[r²SCAN-D4//ωB97X-D3(BJ)] gaseous MoCl(CO)5⁺, triplet, cation of: pentacarbonylchloromolybdenum (remark: the singlet is spin-contaminated, so the true gap is probably about twice this): Eel(S = 0) − Eel(S = 1) = 0.20 eV
[harmonic transition-state theory on optB88-vdW//rev-vdW-DF2] CHCCHCC* → CCCHCC* + H* on Al/Co-terminated CoAl(110) (remark: the same calculation in rev-vdW-DF2 missed its lab check on barriers): log10(k1/s⁻¹), forward step, T = 200 °C = 3.4, log10(k1/s⁻¹), forward step, T = 300 °C = 5.2, log10(k1/s⁻¹), forward step, T = 400 °C = 6.4, log10 of the backward rate constant in site⁻¹ s⁻¹ at 300 °C and unit coverages = 5.9
[PBEsol on r²SCAN+rVV10 geometries] 10-cation-layer rutile (P42/mnm) TiO2(001) slab in vacuum, at +2% biaxial strain, bare (remark: not checked against measurements): E_surf (mean of both faces, relative to the equally strained crystal) = 1.29 J/m², magnitude of the vacuum-level step across the film = 0.03 eV
[rev-vdW-DF2] an adlayer of NH2 on Co/Si-terminated CoSi2(110), 1.21 nm² cell (remark: not checked against measurements; the surface itself rearranges; at best metastable in rev-vdW-DF2): adsorbate formation energy averaged over the layer, 14.0 nm⁻², with chemical potentials set by NH3(g) and H2(g) = -0.19 eV